Computed values

r²SCAN ΔSCF on r²SCAN+rVV10 geometries run on clean (110)-oriented NiAl surface, N atom (bonded to N and O, and to Ni of the surface) of intact adsorbed N2O, adsorbate coverage of 1.08 per nm² (remark: not checked against measurements; at best metastable, as a reacted form is lower) finished: core-level N 1s binding-energy shift (relative to N bonded to N and O in gaseous N2O, after adding the adsorbate-free surface's work function) = -8.25 eV, initial-state part of the N 1s shift (relative to N bonded to N and O in gaseous N2O, after adding the adsorbate-free surface's work function) = -2.77 eV, final-state (screening) part of the N 1s shift (relative to N bonded to N and O in gaseous N2O, after adding the adsorbate-free surface's work function) = -5.48 eV
r²SCAN ΔSCF on r²SCAN+rVV10 geometries run on TMS-functionalized α-cristobalite SiO2(101) with 2.4 O-TMS and 2.4 OH per nm², N atom (in a molecule with no bond to the surface; bonded to 2 C; accepting an H bond from O) of intact adsorbed pyridine, adsorbate coverage of 0.61 per nm² (remark: not checked against measurements; one of several forms of this termination) finished: core-level N 1s binding-energy shift (relative to N bonded to 2 C in gaseous pyridine) = -0.10 eV, initial-state part of the N 1s shift (relative to N bonded to 2 C in gaseous pyridine) = 0.92 eV, final-state (screening) part of the N 1s shift (relative to N bonded to 2 C in gaseous pyridine) = -1.02 eV
HSE06 ΔSCF on r²SCAN+rVV10 geometries run on unpassivated silicon (100) in the p(2×2) tilted-dimer structure, N atom (bonded to 2 C, and to Si of the surface) of intact adsorbed pyridine, adsorbate coverage of 0.85 per nm² (remark: not checked against measurements; less sure, as electrons probably drifted into a level that the hole pulls down) finished: core-level N 1s binding-energy shift (relative to N bonded to 2 C in gaseous pyridine) = 0.97 eV
PBEsol ΔSCF on r²SCAN geometries run on wurtzite AlN (P63mc, #186), Zn at the Al position neighboring a H interstitial defect, charge 0, atom: N with 1 H at 1.02 Å and 3 Al at 1.89 Å, 1.0 Å from the defect (remark: such values missed their lab check) finished: core-level N 1s binding-energy shift (relative to the perfect crystal) = 0.94 eV
PBEsol ΔSCF on r²SCAN geometries run on beta-Si3N4 (P63/m), Si on N's site next to a vacancy of N, charge -2, on the N site with 3 Si at 1.73 to 1.74 Å, atom: N with 3 Si at 1.66 to 1.82 Å, 2.8 Å from the defect (remark: such values missed their lab check) finished: core-level N 1s binding-energy shift (relative to the same site in the perfect crystal) = -1.99 eV, core-level N 1s binding-energy shift (relative to the mean over N's sites in the perfect crystal) = -1.89 eV
PBEsol ΔSCF on r²SCAN+rVV10 geometries run on bare monoclinic HfO2(-111), N atom (bonded to 2 C and Hf, and to Hf of the surface; N-C 1.47 Å, N-Hf 2.28 Å, N-surface Hf 2.29 Å) of intact adsorbed HfCp(NMe2)3, coverage 0.76 per nm² (remark: not checked against measurements) finished: core-level N 1s binding-energy shift (relative to N bonded to 2 C and Hf in gaseous HfCp(NMe2)3) = -0.03 eV
RPBE ΔSCF on r²SCAN+rVV10 geometries run on bare Cu(111), N atom (bonded to 2 H and C, and to Cu of the surface; one of 2 alike) of intact adsorbed ethylenediamine, coverage 1.14 per nm² (remark: not checked against measurements) finished: core-level N 1s binding-energy shift (relative to N bonded to 2 H and C in gaseous ethylenediamine, 1.47 Å from its heavy neighbour, after adding the adsorbate-free surface's work function) = -0.38 eV
r²SCAN ΔSCF run on wurtzite GaN, As at the N position neighboring As at the N position, charge +2, atom: N with 4 Ga at 1.91 to 1.98 Å, 3.5 Å from the defect (remark: such values missed their lab check) finished: core-level N 1s binding-energy shift (relative to the perfect crystal) = 0.81 eV, initial-state part of the N 1s shift (relative to the perfect crystal) = 0.96 eV, final-state (screening) part of the N 1s shift (relative to the perfect crystal) = -0.15 eV
PBEsol ΔSCF on r²SCAN geometries run on Si2N2O (Cmc21), O on N's site next to a vacancy of Si, charge -1, atom: N with 1 N at 1.57 Å and 2 Si at 1.74 to 1.80 Å, 1.2 Å from the defect (remark: such values missed their lab check) finished: core-level N 1s binding-energy shift (relative to the perfect crystal) = 0.06 eV
r²SCAN ΔSCF on r²SCAN+rVV10 geometries run on bare MgO(100), N atom (bonded to 3 Si, and to Mg of the surface) of intact adsorbed trisilylamine, coverage 0.71 per nm² (remark: not checked against measurements; at best metastable, as a reacted form is lower) finished: core-level N 1s binding-energy shift (relative to N bonded to 3 Si in gaseous SiH3(NSi2H6)) = -1.54 eV, initial-state part of the N 1s shift (relative to N bonded to 3 Si in gaseous SiH3(NSi2H6)) = -0.31 eV, final-state (screening) part of the N 1s shift (relative to N bonded to 3 Si in gaseous SiH3(NSi2H6)) = -1.23 eV
HSE06 ΔSCF on r²SCAN geometries run on corundum (Al2O3), N interstitial defect, charge -1, atom: N with 1 O at 1.50 Å and 3 Al at 1.84 to 1.90 Å, part of the defect (remark: such values missed their lab check) finished: core-level N 1s binding-energy shift (relative to N on O's site at charge -1) = 2.09 eV
PBEsol ΔSCF on r²SCAN+rVV10 geometries run on uncovered (110) face of tungsten, N atom (in C6H18N3Ti; bonded to 2 C and Ti, and to W of the surface; one of 2 alike) of the adsorbed product of the step Ti(NMe2)4 → Ti(NMe2)3* + NMe2*, adsorbate coverage of 0.88 per nm² (remark: not checked against measurements; the product may have lower forms) finished: core-level N 1s binding-energy shift (relative to N bonded to 2 C and Ti in gaseous Ti(NMe2)4, after adding the adsorbate-free surface's work function) = 0.53 eV
PBEsol ΔSCF on r²SCAN+rVV10 geometries run on amorphous InGaZnO4 with 6.9 OH groups/nm², N atom (bonded to 2 C and Zr; accepting an H bond from O) of intact adsorbed ZrCp(NMe2)3, adsorbate coverage of 0.86 per nm² (remark: not checked against measurements; one small patch, and a learned potential made the glass; the surface is metastable, as it has a lower form; at best metastable, as a reacted form is lower) finished: core-level N 1s binding-energy shift (relative to N bonded to 2 C and Zr in gaseous ZrCp(NMe2)3) = -0.06 eV
r²SCAN ΔSCF on HSE06 geometries run on SiO2/GaN(1-100) interface, N atom (bonded to 1 H at 1.02 Å and 3 Ga at 1.95 to 1.96 Å; 0.7 Å into the GaN from the interface) in a stack (remark: atoms' shifts narrowly missed their lab check; one small model of the interface) finished: core-level N 1s binding-energy shift (relative to the mean line inside the GaN) = 1.07 eV
PBEsol ΔSCF on r²SCAN+rVV10 geometries run on uncovered (110) face of molybdenum, N atom (bonded to 2 C and Hf, and to Mo of the surface; one of 3 alike) of intact adsorbed HfCp(NMe2)3, adsorbate coverage of 0.89 per nm² (remark: not checked against measurements) finished: core-level N 1s binding-energy shift (relative to N bonded to 2 C and Hf in gaseous HfCp(NMe2)3, after adding the adsorbate-free surface's work function) = 0.60 eV
PBEsol ΔSCF on HSE06 geometries run on Al2O3/Al0.25Ga0.75N(0001) interface, N atom (bonded to 1 Al at 1.90 Å and 3 Ga at 1.95 to 1.96 Å; 6.1 Å into the Al0.25Ga0.75N from the interface at the N face (000-1) of Al0.25Ga0.75N) in a stack (remark: atoms' shifts narrowly missed their lab check; one small model of the interface; the glass has partly ordered) finished: core-level N 1s binding-energy shift (relative to the mean line inside the Al0.25Ga0.75N) = 0.00 eV, initial-state part of the N 1s shift (relative to the mean line inside the Al0.25Ga0.75N) = 0.00 eV, final-state (screening) part of the N 1s shift (relative to the mean line inside the Al0.25Ga0.75N) = 0.00 eV
HSE06 ΔSCF on r²SCAN geometries run on monoclinic ZrO2, N at the O position neighboring a H interstitial defect, charge +2, on the O site with 3 Zr at 2.05 to 2.16 Å, atom: N with 1 H at 1.02 Å, 1 O at 1.48 Å and 2 Zr at 2.18 to 2.30 Å, part of the defect (remark: such values missed their lab check) finished: core-level N 1s binding-energy shift (relative to N on O's site at charge -1) = 4.58 eV
PBEsol ΔSCF on HSE06 geometries run on Si3N4 on the polar faces of Al0.25Ga0.75N, N atom (bonded to 3 Si at 1.74 to 1.78 Å; 2.4 Å from the defect's centre; 5.7 Å into the amorphous Si3N4 from the interface at the metal face (0001) of Al0.25Ga0.75N) at interstitial H (charge -1; 4.9 Å into the amorphous Si3N4 from the interface at the metal face (0001) of Al0.25Ga0.75N) in a stack (remark: atoms' shifts narrowly missed their lab check; one small model of the interface; includes this model's interface dipole) finished: core-level N 1s binding-energy shift (relative to the mean line inside the Al0.25Ga0.75N without the defect) = -0.79 eV, initial-state part of the N 1s shift (relative to the mean line inside the Al0.25Ga0.75N without the defect) = -1.34 eV, final-state (screening) part of the N 1s shift (relative to the mean line inside the Al0.25Ga0.75N without the defect) = 0.55 eV
r²SCAN ΔSCF run on C (Fd-3m, #227), substitutional N dopant neighboring a substitutional O dopant, charge -1, atom: N with 3 C at 1.44 to 1.46 Å, part of the defect (remark: such values missed their lab check) finished: core-level N 1s binding-energy shift (relative to N on C's site at charge +1) = -5.02 eV, initial-state part of the N 1s shift (relative to N on C's site at charge +1) = -5.70 eV, final-state (screening) part of the N 1s shift (relative to N on C's site at charge +1) = 0.68 eV
r²SCAN ΔSCF on r²SCAN+rVV10 geometries run on hydroxylated anatase TiO2(001) surface (4.7 terminal OH/nm²), N atom (in C11H24HfN3; bonded to 2 C and Hf; N-C 1.44 to 1.45 Å, N-Hf 2.01 Å) of reacted HfCp(NMe2)3 (turned into C11H24HfN3 (with H from the slab, on O)), adsorbate coverage of 0.78 per nm² (remark: not checked against measurements; the real surface's full reconstruction is left out; other products may be lower) finished: core-level N 1s binding-energy shift (relative to N bonded to 2 C and Hf in gaseous HfCp(NMe2)3) = -0.27 eV, initial-state part of the N 1s shift (relative to N bonded to 2 C and Hf in gaseous HfCp(NMe2)3) = 0.78 eV, final-state (screening) part of the N 1s shift (relative to N bonded to 2 C and Hf in gaseous HfCp(NMe2)3) = -1.05 eV
r²SCAN ΔSCF on HSE06 geometries run on Si3N4/Si(001), N atom (bonded to 1 H at 1.02 Å and 2 Si at 1.70 to 1.72 Å; at the interface) in a stack (remark: atoms' shifts narrowly missed their lab check; one small model of the interface) finished: core-level N 1s binding-energy shift (relative to the mean line inside the amorphous Si3N4) = -0.48 eV
r²SCAN ΔSCF on r²SCAN+rVV10 geometries run on clean (100)-oriented TiN surface, N atom (bonded to 2 C and Zr, and to Ti of the surface; one of 3 alike) of intact adsorbed Zr(NMe2)4, adsorbate coverage of 0.86 per nm² (remark: not checked against measurements; the hole is probably overscreened in this small cell) finished: core-level N 1s binding-energy shift (relative to N bonded to 2 C and Zr in gaseous Zr(NMe2)4, after adding the adsorbate-free surface's work function) = -0.99 eV, final-state (screening) part of the N 1s shift (relative to N bonded to 2 C and Zr in gaseous Zr(NMe2)4, after adding the adsorbate-free surface's work function) = -1.81 eV
HSE06 ΔSCF on r²SCAN+rVV10 geometries run on hydroxylated wz-ZnO(0001) (5.6 μ-OH nm⁻²), N atom (in C6H6N; bonded to H and C, and to Zn of the surface) of the adsorbed product of the step OH* + aniline → NHPh* + H2O, adsorbate coverage of 0.92 per nm² (remark: not checked against measurements; the slab has an unscreened polarization field; the product may have lower forms) finished: core-level N 1s binding-energy shift (relative to N bonded to 2 H and C in gaseous aniline) = -4.45 eV
PBEsol ΔSCF on r²SCAN+rVV10 geometries run on Ru(0001), with a full layer of H in fcc hollows, N atom (bonded to 2 H and N, and to Ru of the surface) of intact adsorbed N2H4, coverage 0.99 per nm² (remark: not checked against measurements) finished: core-level N 1s binding-energy shift (relative to N bonded to 2 H and N in gaseous N2H4, after adding the adsorbate-free surface's work function) = -0.58 eV